{"formula": "Ru(CH2CHCHCH2)(PhEt) adsorbed on Ru(10-11)", "case": "PhEt: ethylbenzene", "xc": "rev-vdW-DF2", "minimum Ru(ads)-Ru(surf) bond distance [Å]": 2.33, "nearest-neighbour C_ads–Ru_surf distance [Å]": 2.13, "C–H bond length in the adsorbate [Å]": 1.15, "r_max(C–C), adsorbate-internal bonds [Å]": 1.53, "longest intra-adsorbate Ru-C bond length [Å]": 2.18}